Simulation summary

Calculations on Ti<sub>6</sub>In<sub>2</sub>O [No. 164] with DFT (PBEsol) yield a volume of 15.7 Å³/atom.